Simulation summary

When a sheet of GeSe is calculated with r²SCAN+rVV10, the ionization energy is 4.65 eV.
When a sheet of thallium gallium telluride TlGaTe2 (+1.5% in-plane uniaxial strain perpendicular to the shortest lattice vector) is calculated with HSE06@PBE (remark: doubtful), the ionization energy is 5.06 eV.
We ran HSE06@PBE on a sheet of hafnium sulfide HfS2 and found that its ionization energy is 6.80 eV.
We ran PBE on a sheet of WS2 (+1% uniaxial strain along a shortest lattice vector, other dimensions held) and found that its ionization energy is 5.67 eV.